Computed values

the aqueous cleavage of the Ge-O bond of Ge(GeH3)(OH)2-OGeH3 (a cluster model of germanium's native oxide) by HF, 3 further explicit waters, etchant at 1 mol/L, associative path by ωB97M-V/C-PCM//B3LYP-D4 (remark: this method missed its lab check; the change with temperature is unreliable) -> decadic logarithm of the Eyring–Polanyi rate per bond in s⁻¹ at 80 °C with etchant at 1 mol dm⁻³ 2.6
Si(001) 2x1 (rest of the surface covered with Cl), reaction SnCl2(g) → SnCl2* (addition to dangling bonds; the Sn atom bridges the two sites) at the two atoms of one dimer (bare Ge and bare Ge), cell area 2.36 nm² by r²SCAN+rVV10 (remark: not checked against measurements; one of the step's bonds has already formed) -> reactant adsorption energy (negative if bound) -0.92 eV
one Na adatom on freestanding perfect 1H-WSe2 monolayer with the in-plane lattice expanded by 6% biaxially, at the relaxed adatom position by r²SCAN+rVV10 -> Q_B(Na) 0.90 e, distance of closest approach between Na and Se atoms 2.88 Å
an O vacancy near the interface of amorphous Y2O3 on amorphous SiO2, 3.7 Å into the amorphous Y2O3 from interface 1, at a site bonded to 3 Y by HSE06 hybrid DFT (remark: one site in one model; a lower structure may be missing; this method missed its lab check) -> defect level (+2/+1) above E_V of a-Y2O3 3.66 eV, E_CBM(a-Y2O3) − ε(+2/+1) 1.50 eV, defect level (+2/+1) above E_V of a-SiO2 5.21 eV, E_CBM(a-SiO2) − ε(+2/+1) 2.26 eV
α-cristobalite SiO2(101) surface with 4.9 single silanol groups per nm², C atom (in C6H20HfN3O3Zr; bonded to 3 H and N; one of 6 alike) of the adsorbed product of the step Hf-O-H* + Zr(NMe2)4 → Hf-O-Zr(NMe2)3* + HNMe2 (earlier: HfCl4 binds at O-H and loses Cl as HCl, then H2O replaces the grafted group's Cl with OH, releasing HCl (three times)), θ = 0.61 nm⁻² by r²SCAN ΔSCF on r²SCAN+rVV10 geometries (remark: not checked against measurements; the product may have lower forms) -> ΔBE C 1s vs. isolated Zr(NMe2)4 molecule (C bonded to 3 H and N, 8-atom average) -0.13 eV, initial-state part of the C 1s shift (relative to C bonded to 3 H and N in gaseous Zr(NMe2)4, a mean over 8 such atoms) 0.49 eV, final-state effect on the C 1s BE shift relative to C bonded to 3 H and N in gaseous Zr(NMe2)4, an average over 8 such atoms -0.62 eV
O vacancy with added H near the interface of SiO2 on the polar faces of 4H-SiC (model 3), depth 0.8 Å in a-SiO2 from interface 1, on Si-face 4H-SiC (0001) by TASK (remark: one site in one model; shallow levels aren't counted; its depth differs with its charge) -> stable charge state q at E_F = E_V (4H-SiC) 1 e, stable defect charge in the n-type limit (E_F = E_CBM) of 4H-SiC -1 e
baddeleyite (ZrO2), Os_Zr defect, charge +1, spin 3/2, about C1 symmetry, nucleus: O with 1 Os at 1.94 Å and 2 Zr at 2.23 to 2.25 Å, 1.94 Å from the atom with the most spin by PBEsol on HSE06 geometries -> isotropic part of the ¹⁷O hyperfine tensor -1.36 MHz, axial component of the ¹⁷O hyperfine tensor, (A∥ − A_iso)/2 5.15 MHz, oxygen-17 quadrupole coupling constant (QCC) -4.29 MHz, Voronoi spin population of the atom 0.208 electrons
ZrSiO4 (I41/amd), Re_Zr defect by DD-RSH-CAM (remark: spin-orbit coupling matters here, and is left out; less sure for a partly filled d or f shell; a charge may not be stable; the carriers may be the host's own) -> ε(−2/−3) − E_v 7.24 eV, E_c − ε(−2/−3) 0.76 eV
antiparallel bilayer of H-WTe2 on HfS2 in AbC CbC stacking, site order bottom to top, uppercase = anion, coherently strained layers by optB86b-vdW (remark: not checked against measurements; rough, as the gap is nearly or fully closed) -> potential step (top vacuum minus bottom vacuum) 473.3 mV
ordered Hf0.5Zr0.5O2 (Pc), W_Hf–C_O center, polar orthorhombic phase, Hf and Zr in alternate (001) planes, charge +1, spin 1/2, on the O site with 2 Hf and 1 Zr at a mean 2.11 Å, about C1 symmetry, nucleus: Zr with 6 O at 2.03 to 2.26 Å and 1 C at 2.36 Å, 2.36 Å from the atom with the most spin by HSE06 hybrid DFT (remark: hardly checked against measurements for such a metal; this charge is never the stable one; the isotropic part lacks core polarization) -> b(⁹¹Zr) (axial hf coupling, A∥ = a + 2b) -0.53 MHz
tetragonal rutile SnO2, Co_Sn defect, charge +1, spin 1, about C2v symmetry, nucleus: Co with 6 O at 1.81 to 1.99 Å, part of the defect and with the most spin by DD-PBE0 on HSE06 geometries (remark: the ground state is unsure) -> Voronoi spin population of the atom 0.992 electrons
gaseous B(CH2Ph)Cl2, name: (benzyl)dichloroborane by binary-encounter-Bethe (BEB) theory on G0W0 levels//ωB97X-D3(BJ) (remark: not checked against measurements) -> electron-impact total ionization cross section (TICS) at 70 eV 25.1 Å², electron-impact total ionization cross section (TICS) at 100 eV 24.2 Å², electron-impact total ionization cross section (TICS) at 200 eV 18.9 Å², electron-impact total ionization cross section (TICS) at 500 eV 10.9 Å², electron-impact total ionization cross section (TICS) at 1000 eV 6.58 Å²
reaction Co(iPr-amd)2* → Co(CH3CH(CH2)NC(CH3)NCH(CH3)CH3)(iPr-amd)* + H* on Co/Si-terminated CoSi(100) precovered with 14.1 Si per nm², 1.56 nm² cell, iPr-amd: N,N'-diisopropylacetamidinate by RPBE//rev-vdW-DF2 (remark: the surface itself rearranges; DFT didn't follow the whole path; may be bound too weakly, as this method favours another spin; the reactant is unbound in this method, so this means little) -> reaction barrier measured from the adsorbed reactant 2.30 eV
Si_Hf defect near the orthorhombic Hf0.5Zr0.5O2(100)/amorphous SiO2 interface, 6.3 Å into the orthorhombic Hf0.5Zr0.5O2 from interface 1, at a site bonded to 7 O, Fermi level at the VBM of orthorhombic Hf0.5Zr0.5O2, against Si and hcp Hf by HSE06 hybrid DFT (remark: one site in one model; a hybrid's energy for a metal is a doubtful reference; not checked against measurements) -> E_f (q = +2) 2.13 eV, E_f (q = +1) 3.43 eV, E_f (q = 0) 4.44 eV, E_f (q = -1) 9.56 eV, E_f (q = -2) 14.47 eV
2H-MoTe2 (space group P63/mmc) with Ru replacing 4.17% of the Mo atoms (5.4×10²⁰ cm⁻³), bulk layered, fixed cell of the undoped crystal (r2SCAN+rVV10), periodic neutral dopants, C2v site, SOC excluded by TASK on r²SCAN+rVV10 geometries (remark: not checked against measurements; another form is close in energy, and other methods may prefer it) -> energy of the K conduction valley above the CBM, undoped host 0.027 eV, doping-induced change in the energy of the K electron valley above the conduction band edge 0.006 eV, depth of the K hole valley below the top of the valence band in the undoped host 0.040 eV, doped-minus-undoped depth of the valence valley at K below the valence band edge 0.001 eV
diffusion of the pair of substitutional Cl and a vacancy on Si sites along the (103)[010] symmetric tilt grain boundary in C11b WSi2 by r2SCAN meta-GGA (remark: not checked against measurements) -> segregation energy relative to the same defect in bulk WSi2 (negative = favourable) -1.64 eV
amorphous In-Ga-Zn-O (In:Ga:Zn = 4:1:1), In atom (with a share of the trapped electrons; neighbours O at 2.11, 2.12, 2.17 and 2.17 Å; nearest metal In at 2.94 Å; 1.87 Å from the defect) at an O vacancy (charge 0; the missing O was bonded to 2 In and 1 Ga; nearest metals In at 1.3 Å, In at 1.9 Å, Ga at 2.6 Å, Zn at 3.1 Å and In at 3.9 Å) by LAK ΔSCF on r²SCAN geometries (remark: not checked against measurements; a learned potential made the glass) -> In 3d XPS binding energy shift vs. the mean over In atoms in the defect-free film -0.46 eV
clean InAs(110) slab, C atom (in C2H5Zn; bonded to 3 H and C) of the adsorbed product of the step ZnEt2 → ZnEt* + Et*, θ = 0.64 nm⁻² by HSE06 ΔSCF on r²SCAN+rVV10 geometries (remark: its lab check passed, but had no case like this; the product may have lower forms) -> C 1s core-level binding energy (CLBE, from the surface's pre-adsorption vacuum level, aligned to one measured peak) 289.56 eV
clean (111) surface of aluminum, band of the bend of CH bonded to two C (mixed with the C-C stretch of CH bonded to two C; bend of CH bonded to two C and Ru; the highest in wavenumber of 6 such; one mode per cell) at the reacting site after the step RuCp2 → Ru(C5H5)* + C5H5*, 1.1 nm² surface cell by r²SCAN+rVV10 (remark: the product may have lower forms) -> relative contribution of the named vibration to the band 41 %
wurtzite AlN, Zn_Al–Zn_Al center, charge 0, spin 1, about Cs symmetry, nucleus: N with 2 Al at 1.86 to 1.87 Å and 2 Zn at 1.98 to 2.20 Å, with the most spin by PBEsol on HSE06 geometries (remark: not a gapped ground state in this method; sensitive to the k-mesh) -> isotropic ¹⁴N hfcc 6.33 MHz, ¹⁴N dipolar HFCC A_dip (A∥ = A_iso + 2A_dip) 7.24 MHz, e²Qq/h (¹⁴N) 2.64 MHz, Voronoi spin population of the atom 0.507 electrons
SiI2OH adsorbed on Si-terminated Mo5Si3(110) by rev-vdW-DF2 (remark: some starts fell apart, so it may be short-lived) -> smallest bond length between O of the adsorbate and Mo of the surface 2.27 Å, smallest bond length between Si of the adsorbate and Mo of the surface 2.47 Å, intra-adsorbate O–H bond length 0.98 Å, intra-adsorbate O–Si bond length 1.72 Å, intra-adsorbate Si–I bond length 2.52 Å
amorphous In-Ga-Zn-O (In:Ga:Zn = 2:1:3), Zn atom (bonded to 4 O; 3.80 Å from the defect) at interstitial H (charge -1; as H on metal; nearest metals Zn at 1.6 Å, In at 1.9 Å, Zn at 2.4 Å, Zn at 2.5 Å and Ga at 2.9 Å) by LAK on r²SCAN geometries (remark: such values missed their lab check; a learned potential made the glass; usually not the lowest form at this charge) -> C_Q(⁶⁷Zn) -19.2 MHz
monoclinic HfO2, Lu_Hf–Al_Hf center, charge -1, spin 1/2, about C1 symmetry, nucleus: Hf with 7 O at 2.07 to 2.21 Å, 3.17 Å from the atom with the most spin by r²SCAN on HSE06 geometries (remark: this charge is never the stable one) -> Voronoi spin population of the atom -0.005 electrons
Si(001) 2x1 (rest of the surface covered with Cl), reaction B(CH3)3(g) → B(CH3)2* + CH3* (dissociative adsorption) at the two atoms of one dimer (bare Si and bare Si), cell area 2.36 nm² by HSE06-D3(BJ)//r²SCAN+rVV10 with a ωB97M-V cluster correction (remark: r2SCAN+rVV10 missed its lab check on barriers) -> energy barrier relative to the adsorbed reactants 0.14 eV, ΔE‡ relative to separated reactants -0.32 eV, backward energy barrier 1.98 eV, largest energy rise from any state to any later state along the reaction coordinate 0.14 eV